Simulation summary

Mg2ZrRh (F-43m), neutral Mg vacancy (next to 4 Mg and 4 Zr), 32-atom cell
functional: GGA-PBEsol
DOS within ~0.4 eV of EF: 0.720 states/eV per atom

Zr3O (P6322, No. 182), chlorine atom occupying an oxygen lattice site, 1 in every 6 substituted
functional: vdW-DF2
DOS within ~0.4 eV of EF: 0.771 states/eV per atom

HfZr7S4 (Cm, No. 8)
functional: r²SCAN
average distance d_avg from Hf to the 3 nearest atoms: 2.633 Å
average distance d_avg from Zr to the 3 nearest atoms: 2.653 Å

BeCd3S2Te2 (R3m, No. 160), neutral cadmium-on-sulfur antisite (next to 1 Be), supercell size: 32 atoms, reference: pure elements
functional: r²SCAN
energy of formation: 4.44 eV